Y5TeSe5 (space group P-1), neutral Kr interstitial, 33-atom cell
functional: DFT-PBEsol
density of states within about 0.4 eV of the Fermi level: 0.335 states/eV per atom

AuNi₃C (space group No. 221), N-on-C substitution (N(C)), 1 of 7 replaced
functional: DFT-r2SCAN
density of states within about 0.4 eV of the Fermi level: 0.839 states/eV per atom
spin polarisation near the Fermi level: -22.15 %
net spin moment of the cell: 6.646 μB
largest spin moment on one atom: 0.331 μB

Hf6CoSe2 (space group P31m), Te substituting for Se, 1 in 6
functional: r²SCAN+rVV10
density of states within about 0.4 eV of the Fermi level: 0.542 states/eV per atom

TiHf4NbC6 (space group P3m1), N substituting for C (site 1 of 6), 1 in 24
functional: r²SCAN+SOC
density of states within about 0.4 eV of the Fermi level: 0.181 states/eV per atom

RuMo₄Ti₃N₈ (space group No. 8), neutral N monovacancy (V(N)) (site 6 of 8), 32-atom supercell
functional: HISS
density of states within about 0.4 eV of the Fermi level: 0.214 states/eV per atom

NiLiH₃ (space group No. 221), N-on-H substitution (N(H)), 1 of 24 replaced
functional: DFT-r2SCAN
density of states within about 0.4 eV of the Fermi level: 0.151 states/eV per atom
spin polarisation near the Fermi level: -5.14 %
net spin moment of the cell: 1.823 μB
largest spin moment on one atom: 0.688 μB

Hf₆NO (space group No. 163), Zr-on-Hf substitution (Zr(Hf)), 8.33% Zr doping
functional: DFT-PBEsol
density of states within about 0.4 eV of the Fermi level: 0.559 states/eV per atom

Mg2Pd3Sb (space group P-3m1)
functional: vdW-DF2
density of states within about 0.4 eV of the Fermi level: 0.357 states/eV per atom

ordered ScSe₀.₈S₀.₂ (space group No. 71), neutral Sc monovacancy (V(Sc)) (site 3 of 3), 30-atom supercell
functional: DFT-HSE06
density of states within about 0.4 eV of the Fermi level: 0.449 states/eV per atom

ScAuZnIn (space group F-43m)
functional: HISS
density of states within about 0.4 eV of the Fermi level: 0.262 states/eV per atom

ordered TaW₀.₅Mo₀.₅ (space group No. 225)
functional: DFT-PBEsol
density of states within about 0.4 eV of the Fermi level: 0.715 states/eV per atom

Ca2Pt3PdSi4 (space group C222)
functional: TPSS
density of states within about 0.4 eV of the Fermi level: 0.423 states/eV per atom